{"formula": "Cl migration along the N-terminated Rh(111)/TiN(111) coincidence interface", "case": "matched at 16:13 surface cells, rotated by 13.9°, TiN strained by -0.4% and -0.4%", "xc": "r2SCAN", "remark": "this method missed its lab check; an idealized interface", "activation energy for migration of the Cl–vacancy pair on Rh sites along [-101] [eV]": 1.81, "activation energy for migration of the Cl–vacancy pair on Rh sites along [1-21] [eV]": 1.81}